Calculations on an In dangling bond (backed by two As and one O) with Si in place of the In near the interface of HfO2 on In-terminated InAs(001) (0.2 Å into the InAs from interface 1, the upper cation-terminated (001) face of InAs against HfO2) with HSE06 (remark: one site in one model; one charge is only metastable; this method missed its lab check) yield a thermodynamic charge transition level ε(+1/0) referenced to the InAs valence band maximum of 0.87 eV.